DFT results

## Hg4O3F2 (C2/c, monoclinic)
TASK results
calculated TASK band gap indirectness (E_dir − Eg): 0.29 eV

## Li6Si2O7 (P-421m)
TASK results
calculated TASK band gap indirectness (E_dir − Eg): 0.17 eV

## Cs2Ag2HfS4 (C222, orthorhombic)
TASK results
calculated TASK band gap indirectness (E_dir − Eg): 0.46 eV

## molybdenum sulfide selenide (R3m, rhombohedral)
TASK results
calculated TASK band gap indirectness (E_dir − Eg): 0.58 eV

## Cd2OS (I-42d, tetragonal)
TASK results
calculated TASK band gap indirectness (E_dir − Eg): 0.00 eV

## CdTi2O5 (Cmcm, orthorhombic)
TASK results
calculated TASK band gap indirectness (E_dir − Eg): 0.11 eV

## magnesium tetraphosphide (P21/c, monoclinic)
TASK results
calculated TASK band gap indirectness (E_dir − Eg): 0.12 eV

## RbZn4P3 (P4/mmm)
TASK results
calculated TASK band gap indirectness (E_dir − Eg): 0.00 eV

## BaCaMgAs2 (Cmc21, orthorhombic)
TASK results
calculated TASK band gap indirectness (E_dir − Eg): 0.18 eV

## Sc2Se2S (C2/m, monoclinic)
TASK results
calculated TASK band gap indirectness (E_dir − Eg): 0.76 eV

## ZnAlSbTe (R3m, rhombohedral)
TASK results
calculated TASK band gap indirectness (E_dir − Eg): 0.00 eV

## defect chalcopyrite CdIn2Te4 (I-4)
TASK results
calculated TASK band gap indirectness (E_dir − Eg): 0.00 eV

## Ca5Si2N6 (C2/c, monoclinic)
TASK results
calculated TASK band gap indirectness (E_dir − Eg): 0.00 eV

## CuZn2GaS4 (I-42m)
TASK results
calculated TASK band gap indirectness (E_dir − Eg): 0.00 eV

## sodium niobium oxide (Pnma, orthorhombic)
TASK results
calculated TASK band gap indirectness (E_dir − Eg): 0.02 eV

## Cs3Au3P2 (R-3m)
TASK results
calculated TASK band gap indirectness (E_dir − Eg): 0.18 eV

## lithium magnesium germanate (Pmn21, orthorhombic)
TASK results
calculated TASK band gap indirectness (E_dir − Eg): 0.04 eV

## Sr4GeN4 (C2/c)
TASK results
calculated TASK band gap indirectness (E_dir − Eg): 0.11 eV

## Ba3Si2As4 (C2/c, monoclinic)
TASK results
calculated TASK band gap indirectness (E_dir − Eg): 0.26 eV

## InAl2As3 (Cc)
TASK results
calculated TASK band gap indirectness (E_dir − Eg): 0.11 eV

## Sr2P2Se6 (P21/c)
TASK results
calculated TASK band gap indirectness (E_dir − Eg): 0.00 eV

## LiRa3Zr5Ta3O21 (Cmc21, orthorhombic)
TASK results
calculated TASK band gap indirectness (E_dir − Eg): 0.00 eV

## Ca7SnN6 (Ibam, orthorhombic)
TASK results
calculated TASK band gap indirectness (E_dir − Eg): 0.09 eV

## PtSi3P2 (P1)
TASK results
calculated TASK band gap indirectness (E_dir − Eg): 0.73 eV

## AgZn2GaS4 (I-4, tetragonal)
TASK results
calculated TASK band gap indirectness (E_dir − Eg): 0.00 eV

## Y3ScS6 (R3)
TASK results
calculated TASK band gap indirectness (E_dir − Eg): 0.20 eV

## CuCdAlS3 (C2221, orthorhombic)
TASK results
calculated TASK band gap indirectness (E_dir − Eg): 0.00 eV

## Zn3Al2Te6 (C2, monoclinic)
TASK results
calculated TASK band gap indirectness (E_dir − Eg): 0.06 eV

## MgSn2O5 (Cmcm)
TASK results
calculated TASK band gap indirectness (E_dir − Eg): 0.14 eV

## ZnGa2GeN4 (Pmn21, orthorhombic)
TASK results
calculated TASK band gap indirectness (E_dir − Eg): 0.00 eV

## rock-salt BaO (Fm-3m)
TASK results
calculated TASK band gap indirectness (E_dir − Eg): 0.00 eV

## chalcopyrite BeGeP2
TASK results
calculated TASK band gap indirectness (E_dir − Eg): 0.51 eV